Calculated properties

formula, system, functional, remark, result
amorphous SiO2 with 4.1 OH per nm², "reaction CH3O3S* + H* → MeSO3H at a full inhibitor layer of methanesulfonic acid (bound by MeSO3H + OH* → CH3SO3* + H2O; 3.4 per nm²), 1.45 nm² cell", ωB97M-V//r2SCAN+rVV10, r2SCAN+rVV10 missed its lab check on layers' densities and losses; one patch of a glass that a learned potential made; the slab has a lower form, reaction energy to the separated products 2.16 eV
Ta(CH3O)3(NH3)* → Ta(CH3O)2(NH3)* + CH3O* on the N-terminated ε-TaN(10-11) surface, -, RPBE//rev-vdW-DF2, this method puts whole depositions too far uphill, ΔE_rxn (species adsorbed separately) -0.92 eV
reaction Ir(CH3C(O)CHC(CH2)O)* → Ir* + CH3C(O)CHC(CH2)O* on Si-terminated IrSi(011) (axes b < a < c), -, rev-vdW-DF2, this method puts whole depositions too far uphill, ΔE_rxn (species adsorbed separately) -0.16 eV
reaction NH2* → NH* + H* on Ru/Si-terminated CsCl-type RuSi(110), -, rev-vdW-DF2, not checked against measurements, ΔE_rxn (species adsorbed separately) -0.02 eV
chlorine-assisted abstraction NH3* + Cl* → NH2* + HCl* on Mo(110) precovered with 5.3 Cl per nm², surface cell area 1.12 nm², rev-vdW-DF2, "not checked against measurements; the layer rearranges into a higher form than its reference, and a lower one may exist; an adsorbed state may be short-lived", ΔE_rxn (species adsorbed separately) 1.33 eV
the reaction SiH4* + F* → SiH3* + HF* on Si-terminated MnP-type RhSi(011) (axes b < a < c), -, rev-vdW-DF2, not checked against measurements, ΔE_rxn (species adsorbed separately) 0.57 eV
clean InP(110), "reaction Be (adatom) + In (top layer) → Be (top layer) + In (adatom) (an adatom's exchange into the top layer), 1.47 nm² cell", HSE06-D3(BJ)//r2SCAN+rVV10, not checked against measurements, reaction energy -1.32 eV
bare TiSi2 (C54) (001), "reaction Hf(NMe2)4 → Hf(NMe2)3* + NMe2* (Hf(NMe2)4 = tetrakis(dimethylamido)hafnium), 1.57 nm² supercell", r2SCAN+rVV10, not checked against measurements; the slab has a lower form, "annealed-surface reaction energy, separated reactants to adsorbed products -3.54 eV"
amorphous Ta2O5 with 4.7 OH per nm², "reaction [C4H9S]* + MoO2Cl2 → Cl* + [C4H9S]MoO2Cl at a full inhibitor layer of butanethiol (bound by BuSH + OH* → C4H9S* + H2O; 3.1 per nm²), 1.27 nm² cell", optB88-vdW//r2SCAN+rVV10, not checked against measurements; one patch of a glass that a learned potential made; the slab has a lower form, "reaction energy with the products still adsorbed, referenced to the separated reactants -1.24 eV; overall energy change of reaction from isolated reactants to isolated products 0.13 eV"
Zn2SiO4 glass, "reaction Si-O + H2O → Si-OH + H-O of one molecule with one Si-O bond, one scissile bond (1.6 Å, chosen for a low TS), attacked Si center bound to 4 O, leaving-group O to 1 Si and 1 Zn at 109° to the scissile bond", rev-vdW-DF2 on r2SCAN+rVV10 geometries, the same calculation in r2SCAN+rVV10 missed its lab check on reaction energies; a learned potential made the glass; other bonds change too; the search is unsure in glasses with a metal, "energy change on reaction, starting from the free gas and the gas-free glass (negative when favoured) -0.46 eV"
"H-transfer step from adsorbed NH2 to the Rh(211) surface, NH2* → NH* + H*", -, RPBE//rev-vdW-DF2, not checked against measurements, ΔE_rxn (species adsorbed separately) 0.34 eV
AlCl3F* → AlCl2F* + Cl* on Al/Ir-terminated IrAl(110), -, optB88-vdW//rev-vdW-DF2, this method puts whole depositions too far uphill, ΔE_rxn (species adsorbed separately) -0.40 eV